First-principles data

| crystal | space group | system | method | remark | formation energy from the elements [eV per atom] |
|---|---|---|---|---|---|
| tetragonal CoIr2Pd2 | I4/mmm, no. 139 | - | MACE-MPA-0 (machine-learned potential) | - | 0.06 |
| tetragonal Zr4CuIn3 | P4/mmm, no. 123 | - | r2SCAN+SOC | - | -0.36 |
| cubic PrPd2In | Fm-3m, no. 225 | - | OFR2 | - | -0.70 |
| monoclinic SnPb5S3Te3 | Cm, no. 8 | - | DFT (r2SCAN) | doubtful: it includes the strain energy of another functional's geometry | -0.49 |
| tetragonal LaCoGa5 | P4/mmm, no. 123 | - | LAK | doubtful: it includes the strain energy of another functional's geometry | -0.33 |
| monoclinic ordered Al0.25Ga0.75SnSe | Pm, no. 6 | - | hybrid DFT (HSE06) | doubtful: it includes the strain energy of another functional's geometry | -0.30 |
| monoclinic Au6In2Bi | C2/m, no. 12 | - | BEEF-vdW | - | -0.05 |
| Mg2Y2Rh4SnSi3 | P-1 | P-1 order with 42% unlike pairs | rev-vdW-DF2 | doubtful: it includes the strain energy of another functional's geometry | -0.62 |
| trigonal Ti3Ru2Cu | P-3m1, no. 164 | - | SCAN+rVV10 | doubtful: it includes the strain energy of another functional's geometry | -0.64 |
| rhombohedral AgCS3 | R-3c, no. 167 | - | MACE-MPA-0 (machine-learned potential) | doubtful: it relaxed to a cell whose proportions differ from the given one's by over 8% | 0.19 |
| Li3MgRe2Pd18 | I4mm | - | N12 | doubtful: it includes the strain energy of another functional's geometry | -0.11 |
| tetragonal Mg2ScO4 | I4/mmm, no. 139 | - | DFT-PBEsol | - | -2.29 |